First-principles data

When the a-Al₂O₃–crystalline Au interface, with 2 interfacial O atoms per nm² is calculated with r2SCAN meta-GGA (remark: a learned potential made the glass; this method failed its lab check), the gate electrode EWF is 5.960 eV.
When crystalline Tc3Ta on amorphous Al2O3 with 7 O/nm² between them is calculated with r2SCAN meta-GGA (remark: a learned potential made the glass; this method failed its lab check), the gate electrode EWF is 4.920 eV.
We ran r2SCAN meta-GGA on the a-Al₂O₃–crystalline Zr₃TaN₄ interface, with 4.5 interfacial O atoms per nm² (remark: a learned potential made the glass; this method failed its lab check) and found that its gate electrode EWF is 4.484 eV.
We ran r2SCAN meta-GGA on the a-Al₂O₃–crystalline Ni₃Tc interface, with 7 interfacial O atoms per nm² (remark: a learned potential made the glass; this method failed its lab check) and found that its gate electrode EWF is 5.967 eV.
We ran r2SCAN meta-GGA on the a-Al₂O₃–crystalline AuIr interface (remark: a learned potential made the glass; this method failed its lab check) and found that its gate electrode EWF is 5.378 eV.
We ran r2SCAN meta-GGA on largely disordered LaNb on amorphous HfSiO4 with 2 O/nm² between them (remark: a learned potential made the glass; this method failed its lab check) and found that its gate electrode EWF is 3.580 eV.
When crystalline TaVN2 on amorphous Al2O3 with 4.5 O/nm² between them is calculated with r2SCAN meta-GGA (remark: a learned potential made the glass; this method failed its lab check), the gate electrode EWF is 5.187 eV.
We ran r2SCAN meta-GGA on crystalline MgTa on amorphous ZrO2 with 2 O/nm² between them (remark: a learned potential made the glass; this method failed its lab check) and found that its gate electrode EWF is 3.556 eV.
When the a-Al₂O₃–crystalline Hf₃Ti interface, with 2 interfacial O atoms per nm² is calculated with r2SCAN meta-GGA (remark: a learned potential made the glass; this method failed its lab check), the gate electrode EWF is 3.725 eV.
When the a-ZrO₂–crystalline Hf₃MoC₄ interface, with 7 interfacial O atoms per nm² is calculated with r2SCAN meta-GGA (remark: a learned potential made the glass; this method failed its lab check), the gate electrode EWF is 3.744 eV.
We ran r2SCAN meta-GGA on the a-HfO₂–Zn₃Mo interface (remark: a learned potential made the glass; this method failed a lab check: effective work function on HfO₂) and found that its gate electrode EWF is 3.789 eV.
We ran r2SCAN meta-GGA on the a-HfO₂–largely disordered Be₃Al interface (remark: a learned potential made the glass; this method failed its lab check) and found that its gate electrode EWF is 3.529 eV.
We ran r2SCAN meta-GGA on the a-HfSiO₄–crystalline Ir₃Cu interface, with 7 interfacial O atoms per nm² (remark: a learned potential made the glass; this method failed its lab check) and found that its gate electrode EWF is 6.518 eV.
When the a-SiO₂–Sc₃Mo interface is calculated with r2SCAN meta-GGA (remark: a learned potential made the glass), the gate electrode EWF is 3.258 eV, the workfunction of the detached gate metal is 2.979 eV and the unrelaxed W_ad is 3.384 J m-2.
When the a-HfO₂–Hf₃Ni interface is calculated with r2SCAN meta-GGA (remark: a learned potential made the glass; this method failed a lab check: effective work function on HfO₂), the gate electrode EWF is 3.483 eV.
We ran r2SCAN meta-GGA on Mg3Nb on amorphous Al2O3 (remark: a learned potential made the glass; this method failed a lab check: effective work function on HfO₂) and found that its gate electrode EWF is 3.476 eV.
When the a-HfSiO₄–largely disordered La₃Ru interface, with 7 interfacial O atoms per nm² is calculated with r2SCAN meta-GGA (remark: a learned potential made the glass; this method failed its lab check), the gate electrode EWF is 3.554 eV.
We ran r2SCAN meta-GGA on the a-Al₂O₃–crystalline Mo₃Ni interface, with 7 interfacial O atoms per nm² (remark: a learned potential made the glass; this method failed its lab check) and found that its gate electrode EWF is 4.840 eV.
When the a-HfO₂–ZnSi interface is calculated with r2SCAN meta-GGA (remark: a learned potential made the glass; this method failed a lab check: effective work function on HfO₂), the gate electrode EWF is 3.726 eV.
We ran r2SCAN meta-GGA on Ti3V on amorphous HfO2 (remark: a learned potential made the glass; this method failed a lab check: effective work function on HfO₂) and found that its gate electrode EWF is 3.603 eV.
We ran r2SCAN meta-GGA on the a-SiO₂–Ti₃In interface (remark: a learned potential made the glass) and found that its gate electrode EWF is 3.985 eV and its workfunction of the detached gate metal is 3.858 eV.
We ran r2SCAN meta-GGA on the a-Al₂O₃–crystalline VWN₂ interface, with 2 interfacial O atoms per nm² (remark: a learned potential made the glass; this method failed its lab check) and found that its gate electrode EWF is 4.347 eV.
When the a-ZrO₂–crystalline Mo₃Tc interface, with 2 interfacial O atoms per nm² is calculated with r2SCAN meta-GGA (remark: a learned potential made the glass; this method failed its lab check), the gate electrode EWF is 4.125 eV.
We ran r2SCAN meta-GGA on Hf3Ru on amorphous SiO2 (remark: a learned potential made the glass) and found that its gate electrode EWF is 3.807 eV, its workfunction of the detached gate metal is 3.410 eV and its unrelaxed W_ad is 2.825 J m-2.